Calculated properties

Formula; Symmetry; System; Functional; Remark; Result
lanthanum(III) oxide; -; oxygen-vacancy-assisted migration of oxygen-site fluorine, hexagonal, +3 charge state; r²SCAN; "The guest and the vacancy have formal charges of one sign, so they may repel, and be kept together only by the definition; this method missed its lab check"; migration barrier in the (0 0 1) plane 0.65 eV
rubidium chromium iodide RbCrI₃; #15; (100) slab, I termination above Rb, from the bulk band edges; HSE06; -; IP 5.3 eV
calcium nickel oxide Ca₂NiO₄; #139; -; r²SCAN; -; formation energy -2.2 eV atom⁻¹
strontium iridium silicide Sr₂IrSi₃; #69; (111) slab, 2 Si termination above 2 Sr; r²SCAN; -; work function Φ 3.5 eV
sphalerite-type cadmium telluride; -; vacancy–vacancy complex (V_Te–V_Te); r²SCAN; -; "metastable (4+/3+) CTL above the VBM 0.32 eV; metastable (3+/2+) CTL above the VBM -0.17 eV; metastable (2+/+) CTL above the VBM 0.96 eV; metastable (+/0) CTL above the VBM 0.57 eV"
LaV₀.₅Rh₀.₅O₃; #14; random substitutional alloy; r²SCAN+U; -; formation energy -2.9 eV atom⁻¹
lanthanum copper oxyselenide; #129; substitutional zirconium on the lanthanum site (Zr_La); HSE06; -; "(+/0) CTL above the VBM 1.81 eV; (+/0) CTL below the CBM 0.90 eV"
strontium calcium cobalt fluoride SrCaCoF₇; #62; (100) slab, F termination above CaF₄; r²SCAN+U; -; out-of-plane displacement of outer fluorine atoms (positive away from the slab centre) 0.18 Å
Ba-Mg-Bi compound BaMg₂Bi₂; #164; interstitial bismuth (Biᵢ), in the growth that favours it most; r²SCAN+rVV10 with HSE06 band edges; further charges may be stable; energy of defect formation with the Fermi level at the gap centre 2.10 eV
germanium monotelluride; #62; (101) slab, Ge termination above Ge; r²SCAN+rVV10; -; calculated energy gap at the surface 0.30 eV
Bi2TeO6; P21/c; Cl on O's site, site 4e at 0.26 0.78 0.1; r²SCAN with HSE06 band edges; -; "(+/-) CTL above the VBM 2.98 eV; (+/-) CTL below the CBM 1.93 eV"
ordered Hf₀.₅Zr₀.₅O₂; #7; scandium–lanthanum complex (Sc_Hf–La_Hf), an ordered alloy; PBE0; "the host may rearrange around La_Hf–Sc_Hf(+1); the host may rearrange around La_Hf(+1)"; pair binding energy (La_Hf⁺ + Sc_Hf⁰ ⇌ (La_Hf-Sc_Hf)⁺, positive means attraction) 1.00 eV
TiCoAs; Pnma; dilute Al solute; r²SCAN; "it replaces As; with a chemical potential of -1.48 eV for the replaced atom"; solution enthalpy referenced to the pure solute element -0.15 eV
germanium monosulfide; #11; substitutional nitrogen on the sulfur site (N_S); HSE06; The perfect crystal gains by a distortion that a defect or a carrier set off in another calculation, so it is probably unstable at 0 K, and these numbers are for the undistorted form; "(0/-) CTL above the VBM 0.00 eV; (0/-) CTL below the CBM 0.47 eV"
A15 V3Si; Pm-3n; (110) surface, ending in Si over V and, on the other side, ending in V over V and V; r²SCAN; -; "averaged surface energy E_surf 2.65 J m⁻²; average of the principal surface stresses (mean of both faces, tension positive) 2.1 N/m"
YPdAl; Pnma; (100) surface, ending in Y over Al; r²SCAN; -; out-of-plane displacement of outer yttrium atoms (positive away from the slab centre) -0.20 Å
potassium tantalum sulfide KTaS₅; #14; substitutional oxygen on the sulfur site (O_S), site 4e at 0.2 0.22 0.81; r²SCAN with HSE06 band edges; -; "N_unpaired (q = +1) 1; N_unpaired (q = 0) 0.00; N_unpaired (q = -2) 0.00"
YSiTe₃; #162; -; r²SCAN+rVV10; -; "calculated single-layer band gap 1.28 eV; calculated minimum direct band gap of the monolayer 1.43 eV; calculated monolayer bandgap with SOC 1.03 eV"
scandium iridium silicide Sc₅Ir₄Si₁₀; #127; (210) slab, Si termination above a half-occupied layer of Si, Si (out of ScSi), ScIr (out of ScIr₂), Si, Sc (out of ScSi), ScSi, a half-occupied layer of Si and Ir₂Si; r²SCAN; -; work function Φ 4.1 eV
ordered AgGa₀.₅Al₀.₅Te₂; #82; aluminum-on-gallium antisite defect (Al_Ga), in the growth that favours it most; r²SCAN+rVV10 with HSE06 band edges; -; energy of defect formation with the Fermi level at the gap centre 0.00 eV
CdSn₀.₁Si₀.₉As₂; #122; random substitutional alloy; r²SCAN+rVV10; -; formation energy -0.2 eV atom⁻¹
K₃P₆N₁₁; #213; nitrogen monovacancy (V_N), site 12d at 0.12 0.2 0.45; r²SCAN with HSE06 band edges; further charges may be stable; "(2-/3-) CTL above the VBM 4.45 eV; (2-/3-) CTL below the CBM 0.95 eV"
bismuth oxyselenide; #139; neutral oxygen monovacancy (V_O), O-rich; r²SCAN; -; formation energy E_f 3.6 eV
BN₀.₆₂₅P₀.₃₇₅; #194; random substitutional alloy; r²SCAN+rVV10; The cell didn't keep the structure that is given, since its atoms moved up to 1.5 Å from their sites, the atoms of one kind of site moved 0.48 Å together and it was strained by 20%, so its values are those of a distorted form; "mean bond length d_av(B–N) 1.46 Å; mean bond length d_av(B–P) 1.88 Å"